First-principles data

- CaCuN (P42/mmc): r2SCAN meta-GGA heat of formation -0.65 eV per atom